Calculated properties

Ir3Se2Te4 (C2/m), +0.75% uniaxial strain along [100]; r²SCAN; density of states within about 0.2 eV of the Fermi level 0.175 states/eV per atom; energy relative to the unstrained cell 0.698 meV/atom; uniaxial stress, positive in tension 1.330 GPa
Ba$_2$WCuO$_6$ (barium tungsten copper oxide) (I4/mmm, tetragonal); BEEF-vdW; density of states within about 0.2 eV of the Fermi level 0.095 states/eV per atom; spin polarisation near the Fermi level -11.22 %; largest spin moment on one atom 0.604 μB